When the (21-30) surface of Zr2AlN (space group P63/mmc) is calculated with GGA-PBEsol, the vacuum work function is 3.20 eV.

When the (010) facet of orthorhombic NaPb4S5 (space group Immm) is calculated with r2SCAN+rVV10, the vacuum work function is 4.82 eV.

We ran r²SCAN on the (110) facet of orthorhombic BaRu2Ge2 (space group Fddd) and found that its vacuum work function is 3.80 eV.

When the (111) facet of monoclinic Bi5Fe2O12 (space group C2/m) is calculated with r²SCAN, the vacuum work function is 4.86 eV.

We ran GGA-PBEsol on the (100) facet of tetragonal LiY3Te4 (space group I4/mmm) and found that its vacuum work function is 3.12 eV.

We ran r²SCAN on the (102) facet of tetragonal MnCo2Ga3 (space group P4/mmm) and found that its vacuum work function is 4.46 eV.

When the (101) facet of orthorhombic ZrPdGe (space group Pnma) is calculated with r²SCAN, the vacuum work function is 3.76 eV.

When the (111) surface of Fe5B2 (space group C2/c) is calculated with r2SCAN+rVV10, the vacuum work function is 4.10 eV.

When the (100) surface of TiIrBe2 (space group Fm-3m) is calculated with r²SCAN, the vacuum work function is 4.54 eV.

When the (110) surface of Mn4Al11 (space group P-1) is calculated with r²SCAN, the vacuum work function is 4.36 eV.

We ran r²SCAN on the (21-30) surface of HfTa2 (space group P63/mmc) and found that its vacuum work function is 3.70 eV.

We ran r2SCAN+rVV10 on the (10-1) facet of monoclinic Sb3Te2S2 (space group C2/m) and found that its vacuum work function is 4.29 eV.

When the (0001) facet of hexagonal Lu3Al (space group P63/mmc) is calculated with r²SCAN, the vacuum work function is 3.70 eV.

When the (01-15) facet of rhombohedral Sc4N3 (space group R-3m) is calculated with r²SCAN, the vacuum work function is 2.88 eV.

We ran r²SCAN on the (109) facet of tetragonal Y3U2Ru4 (space group I4/mmm) and found that its vacuum work function is 3.50 eV.

We ran r²SCAN on the (081) facet of orthorhombic V5B6 (space group Cmmm) and found that its vacuum work function is 4.74 eV.

We ran r²SCAN on the (310) facet of Cr3Si-type Mo3Pt and found that its vacuum work function is 4.44 eV.

When the (110) surface of B2 ZrRu (space group Pm-3m) is calculated with r²SCAN, the vacuum work function is 4.19 eV.

When the (101) facet of orthorhombic BaCd (space group Cmcm) is calculated with r2SCAN+rVV10, the vacuum work function is 2.63 eV.

We ran r²SCAN on the (010) surface of Pd5B (space group C2/m) and found that its vacuum work function is 4.52 eV.

We ran r2SCAN+rVV10 on the (101) facet of monoclinic Sc5GeSe5 (space group C2/m) and found that its vacuum work function is 3.86 eV.

When the (10-10) facet of rhombohedral Nd2Zn15Ge2 (space group R-3m) is calculated with r²SCAN, the vacuum work function is 4.24 eV.

When the (11-22) facet of trigonal Y4ZrSi3 (space group P-31m) is calculated with r²SCAN, the vacuum work function is 3.31 eV.

We ran r2SCAN+rVV10 on the (103) facet of tetragonal BaY2O2 (space group I4/mmm) and found that its vacuum work function is 2.77 eV.